First-principles data

r2SCAN+rVV10 gives a surface O atom (bonded to 3 Hf, and to Ta of the adsorbate; 1.0 Å below the adsorbate-free surface's top heavy atom) beside the adsorbed product of the step O-H* + TaCl5 → O-TaCl4* + HCl on surface-hydroxylated m-HfO₂(1̄11) (2.3 OH_t and 2.3 OH_br per nm²) (areal coverage of 0.76 per square nanometer) (remark: the product may have lower forms) a d_min(O–Hf) of 2.25 Å, a maximum O–Hf bond length of 2.43 Å and a surface–adsorbate O–Ta bond length of 2.10 Å.